Relaxed structures from a DFT study of the gas-phase ligand exchange MoO2(CH3)Br + Al(CH3)3 → MoO2(CH3)2 + Al(CH3)2Br

They can include metastable forms and fragments. Learned potentials proposed many of the starting structures.

The products' complex (1 Al, 1 Br, 4 C, 12 H, 1 Mo and 2 O atoms, singlet), relaxed in ωB97X-D3(BJ):
21
pbc="F F F"
Mo 0.737 -1.314 -0.598
Br -1.791 -0.307 0.065
C 0.199 -2.631 0.944
H -0.233 -2.094 1.798
H -0.588 -3.269 0.499
H 1.052 -3.251 1.251
O 2.083 -2.159 -1.071
O 1.242 0.272 -0.046
Al -0.097 1.41 0.555
C 0.022 1.573 2.491
H -0.881 2.045 2.913
H 0.885 2.191 2.793
H 0.136 0.589 2.976
C -0.337 2.855 -0.726
H -0.391 2.477 -1.761
H -1.267 3.415 -0.533
H 0.495 3.578 -0.681
C -0.179 -1.322 -2.486
H 0.552 -1.519 -3.281
H -0.729 -0.389 -2.67
H -0.909 -2.152 -2.433

The reactants' complex (1 Al, 1 Br, 4 C, 12 H, 1 Mo and 2 O atoms, singlet), relaxed in ωB97X-D3(BJ):
21
pbc="F F F"
Mo 0.503 -1.585 -0.433
Br -1.735 -2.701 -0.121
C 0.819 -2.606 1.394
H 0.248 -2.132 2.205
H 0.568 -3.671 1.335
H 1.903 -2.473 1.56
O 1.268 -2.468 -1.601
O 1.427 -0.122 0.007
Al 0.258 1.245 -0.002
C -0.96 1.176 1.51
H -1.285 0.146 1.736
H -1.871 1.771 1.328
H -0.487 1.579 2.422
C 0.842 2.803 -0.998
H -0.009 3.409 -1.351
H 1.46 3.459 -0.36
H 1.454 2.533 -1.874
C -0.907 -0.211 -1.477
H -0.492 0.699 -1.965
H -1.862 0.009 -0.981
H -1.142 -0.859 -2.333
